At the PET-OMAD-S (machine-learned potential) level, ordered In$_{0.25}$Ga$_{0.25}$Al$_{0.5}$P (space group R3m) ((0001)-plane biaxial strain: -1%) (remark: without LO-TO splitting) shows a highest phonon wavenumber at q = 0 (without LO–TO splitting) of 454 cm-1.
At the GGA-PBEsol level, ordered Sc$_{0.25}$In$_{0.25}$Al$_{0.5}$N (space group I$\bar{4}$) (+2.4% axial strain along [001] at fixed cross-section) shows a lowest optical phonon frequency at Γ (imaginary shown as negative) of 182.1 cm-1, a mean clamped-ion dielectric constant of 6.079, a static refractive index n(0) averaged over directions of 2.466 and a refractive index difference n$_{e}$ − n$_{o}$ of -0.051.
At the GGA-PBEsol level, CaTaO3 (space group Pm-3m) shows a formation energy of -2.88 eV atom⁻¹.
According to MACE-MPA-0 (machine-learned potential), the yttrium lead niobium oxide YPb$_{2}$NbO$_{6}$ (space group Amm2) has a bulk modulus B of 68 GPa.
According to PET-OMat-S (machine-learned potential), the zirconium tantalum carbide Zr$_{3}$Ta$_{3}$C$_{4}$ (space group P3m1) (remark: without LO-TO splitting) has a highest phonon wavenumber at q = 0 (without LO–TO splitting) of 620 cm-1.
According to GGA-PBEsol, the vanadium molybdenum nitride VMoN$_{2}$ (space group P4/mmm) (fixed TiMoN$_{2}$ cell) has a N(E) within ~0.2 eV of E$_{F}$ of 0.851 states/eV per atom, an average v$_{F}$ of 3.747 10⁵ m/s, a spin polarization near E$_{F}$ of 17.17 % and a largest on-site spin moment of 0.550 μ_B.
At the vdW-DF-cx level, intermetallic AgCu$_{2}$Co$_{2}$ (space group R3m) (fixed AgCu$_{2}$Al$_{2}$ cell) shows a net magnetic moment μ of 0.68 μB/atom.
According to GFN1-xTB (tight binding), ordered W$_{0.875}$Mo$_{0.125}$ (space group C2/m) has a volume per atom of 17.2 Å³/atom.